Task: estimate the EAM (force field) result for MoPt3Ni3 [P63/m].
Answer: volume 12.9 Å³/atom

Task: estimate the PET-OMAD-S (machine-learned potential) result for tetragonal Hg<sub>4</sub>MgSTe<sub>4</sub> [No. 119].
Answer: volume 32.4 Å³/atom

Q: What does GGA-PBEsol give for tetragonal Al<sub>2</sub>BP<sub>2</sub>As [No. 119]?
A: The volume is 18.0 Å³/atom.

Q: What does r²SCAN give for tetragonal GaAgSc<sub>2</sub> [No. 123]?
A: The volume is 19.3 Å³/atom.

Task: estimate the r²SCAN result for Rb2MgCl2Br2 [I4/mmm].
Answer: volume 30.7 Å³/atom

Q: What does SevenNet-l3i5 (machine-learned potential) give for tetragonal Fe<sub>3</sub>WSi<sub>2</sub> [No. 123]?
A: The volume is 11.8 Å³/atom.

Q: What does sX-LDA give for tetragonal GaAlTeSe<sub>4</sub> [No. 82]?
A: The volume is 24.8 Å³/atom.

Task: estimate the r²SCAN+D3(BJ) result for monoclinic Nb<sub>2</sub>PdS<sub>6</sub> [No. 12].
Answer: volume 19.3 Å³/atom

Task: estimate the r²SCAN+SOC result for Ti6CuGa2 [P-62m].
Answer: volume 16.1 Å³/atom

Task: estimate the GGA-PBEsol result for monoclinic Pt<sub>3</sub>Ir<sub>3</sub>Mo<sub>2</sub> [No. 6].
Answer: volume 14.6 Å³/atom

Q: What does SevenNet-0 (machine-learned potential) give for tetragonal Au<sub>8</sub>V [No. 139] (remark: not the ground state)?
A: The volume is 17.6 Å³/atom.

Task: estimate the GGA-PBEsol result for Ag5Cu3 [R-3m].
Answer: volume 14.9 Å³/atom